Computed values

With r2SCAN meta-GGA, we obtain for defect chalcopyrite ZnIn2Te4 a cell volume per atom of 34.4 Å3/atom.

Calculations on CaSn2F6 (space group P-1, #2) with r2SCAN+rVV10 yield an E_f of -3.06 eV atom⁻¹.

With r2SCAN meta-GGA, we obtain for Li2CuAuTe2 (space group P-4m2, #115) a magnetic moment per atom of 0.00 μB/atom.

With r2SCAN meta-GGA, we obtain for RhGe2Se6 (space group P-31m, #162) an E_f of -0.32 eV atom⁻¹.